Simulation summary

Al, migration of the Mn_Al–V_Al pair, path: the lowest for long-range travel by DFT (PBEsol) (remark: a rival form or path lies close; this method missed its lab check) => pressure derivative of the migration barrier, dE_m/dP 8.1 Å³, dE_m/dε for in-plane biaxial strain, (111) plane (ε > 0 in tension, min. over orientations) -72 meV/%, highest slope of migration energy vs. tensile biaxial strain in the (111) plane among hop orientations -21 meV/%, minimum strain derivative of the migration barrier over orientations, uniaxial stress along [100] (tensile strain positive) -63 meV/%, largest (most positive) strain coefficient of the migration energy among orientations, under uniaxial tension along [100] 13 meV/%